Simulation summary

compound & system & theory & remark & E$_{B}$(Cu 2p3/2) (E$_{F}$ = 0, calibrated to one experimental line) [eV] & ΔE$_{B}$(Cu 2p3/2) relative to the substrate line [eV] & ΔBE_initial(Cu 2p3/2) vs. substrate peak [eV] & final-state (screening) contribution to the Cu 2p3/2 binding energy shift from the substrate line [eV] \\
\hline
pristine Cu(111) & surface Cu atom (bonded to 9 Cu, and to N of the adsorbate; level with the adsorbate-free surface's top heavy atom) beside intact adsorbed Co(CO)3(NO), surface concentration Γ = 1.14 nm⁻² & r2SCAN ΔSCF on r2SCAN+rVV10 geometries & its lab check passed, but had no case like this & 932.66 & -0.15 & 0.09 & -0.24 \\